{"formula": "Sc2Au8Ga", "sg": "Immm, no. 71", "xc": "DFT-r2SCAN", "interband ε2 (0.5 eV)": 57, "interband ε2 (0.75 eV)": 41, "interband ε2 (1 eV)": 49, "interband ε2 (1.25 eV)": 34, "interband ε2 (1.5 eV)": 31, "interband ε2 (2 eV)": 20}
{"formula": "SrCaFeSnO6", "sg": "F-43m, no. 216", "xc": "r2SCAN+U", "interband ε2 (3 eV)": 1.8, "interband ε2 (5 eV)": 1.0}
{"formula": "Ni3Pt4Al", "sg": "I4/mmm, no. 139", "xc": "DFT-r2SCAN", "interband ε2 (0.5 eV)": 94, "interband ε2 (0.75 eV)": 60, "interband ε2 (1 eV)": 55, "interband ε2 (1.25 eV)": 39, "interband ε2 (1.5 eV)": 30, "interband ε2 (2 eV)": 22}
{"formula": "Pt3Cu2", "sg": "R-3m, no. 166", "xc": "DFT-r2SCAN", "interband ε2 (0.5 eV)": 85, "interband ε2 (0.75 eV)": 58, "interband ε2 (1 eV)": 40, "interband ε2 (1.25 eV)": 32, "interband ε2 (1.5 eV)": 23, "interband ε2 (2 eV)": 16}
{"formula": "Sc4InGaC2", "sg": "P-6m2, no. 187", "xc": "DFT-r2SCAN", "interband ε2 (0.5 eV)": 15, "interband ε2 (0.75 eV)": 21, "interband ε2 (1 eV)": 26, "interband ε2 (1.25 eV)": 19, "interband ε2 (1.5 eV)": 15, "interband ε2 (2 eV)": 12}
{"formula": "Ti3Al2", "sg": "R-3m, no. 166", "xc": "DFT-r2SCAN", "interband ε2 (0.5 eV)": 30, "interband ε2 (0.75 eV)": 27, "interband ε2 (1 eV)": 28, "interband ε2 (1.25 eV)": 29, "interband ε2 (1.5 eV)": 27, "interband ε2 (2 eV)": 21}
{"formula": "LaAl2", "sg": "P6/mmm", "xc": "DFT-r2SCAN", "interband ε2 (3 eV)": 12, "interband ε2 (5 eV)": 9.5}
{"formula": "BaLaPd2Sb2", "sg": "P-3m1, no. 164", "xc": "r2SCAN+rVV10", "interband ε2 (3 eV)": 8.5, "interband ε2 (5 eV)": 7.2}
{"formula": "La3Mg7Pt4", "sg": "C2/m, no. 12", "xc": "DFT-r2SCAN", "interband ε2 (0.5 eV)": 84, "interband ε2 (0.75 eV)": 50, "interband ε2 (1 eV)": 38, "interband ε2 (1.25 eV)": 32, "interband ε2 (1.5 eV)": 23, "interband ε2 (2 eV)": 14}
{"formula": "Pt2InSn2", "sg": "P63/mmc", "xc": "DFT-r2SCAN", "interband ε2 (3 eV)": 17, "interband ε2 (5 eV)": 6.9}
{"formula": "Y2Pd4AlSi3", "sg": "P-4m2, no. 115", "xc": "DFT-r2SCAN", "interband ε2 (0.5 eV)": 73, "interband ε2 (0.75 eV)": 38, "interband ε2 (1 eV)": 26, "interband ε2 (1.25 eV)": 18, "interband ε2 (1.5 eV)": 13, "interband ε2 (2 eV)": 9.1}
{"formula": "Ni2SnTe2", "sg": "P63/mmc", "xc": "r2SCAN+rVV10", "interband ε2 (0.5 eV)": 59, "interband ε2 (0.75 eV)": 51, "interband ε2 (1 eV)": 30, "interband ε2 (1.25 eV)": 22, "interband ε2 (1.5 eV)": 25, "interband ε2 (2 eV)": 14}
{"formula": "CrNi2Zn", "sg": "P4/mmm", "xc": "DFT-r2SCAN", "interband ε2 (0.5 eV)": 39, "interband ε2 (0.75 eV)": 41, "interband ε2 (1 eV)": 42, "interband ε2 (1.25 eV)": 48, "interband ε2 (1.5 eV)": 51, "interband ε2 (2 eV)": 34}
{"formula": "Ca8Pt3Au2", "sg": "Cmmm, no. 65", "xc": "DFT-r2SCAN", "interband ε2 (0.5 eV)": 52, "interband ε2 (0.75 eV)": 44, "interband ε2 (1 eV)": 38, "interband ε2 (1.25 eV)": 29, "interband ε2 (1.5 eV)": 23, "interband ε2 (2 eV)": 8.4}
{"formula": "HfTiPdAu", "sg": "P4mm, no. 99", "xc": "DFT-r2SCAN", "interband ε2 (0.5 eV)": 32, "interband ε2 (0.75 eV)": 59, "interband ε2 (1 eV)": 37, "interband ε2 (1.25 eV)": 27, "interband ε2 (1.5 eV)": 27, "interband ε2 (2 eV)": 18}
{"formula": "BaNiZn4", "sg": "Immm", "xc": "DFT-r2SCAN", "interband ε2 (0.5 eV)": 87, "interband ε2 (0.75 eV)": 53, "interband ε2 (1 eV)": 34, "interband ε2 (1.25 eV)": 29, "interband ε2 (1.5 eV)": 24, "interband ε2 (2 eV)": 15}